r²SCAN run on yttrium aluminum antimonide (Y3AlSb4) (space group R3m, no. 160) finished: crystal density = 4.212 g/cm³, average distance from each atom to its closest neighbor = 2.874 Å, a-axis lattice constant = 4.682 Å, lattice constant c = 48.64 Å, average distance from the Sb site to its first coordination shell = 2.923 Å